Computed values

Formula & Space group & System & Functional & Remark & Surface energy [J/m²] & experiment \\
\hline
Fe & R-3m & (0001) surface, 19.3 Å film & BEEF-vdW & - & 2.80 & Fe (phase not stated): mean surface energy = 1.95 J/m² (crystal-vapor) \\
trigonal Al$_2$MoTi$_3$(10$\bar{1}$0) & P$\bar{3}$m1 & d$_{slab}$ = 7.7 Å & r²SCAN & - & 2.41 & - \\
monoclinic Pd$_3$Pt$_2$Fe$_4$(0 0 1) & C2/m & d$_{slab}$ = 15.3 Å & HSE12s & doubtful: it includes the strain energy of another functional's geometry & 1.37 & - \\
orthorhombic Pd$_2$GdSi(1 0 0) & Pnma & d$_{slab}$ = 3.7 Å & HISS & doubtful: it includes the strain energy of another functional's geometry & 1.63 & - \\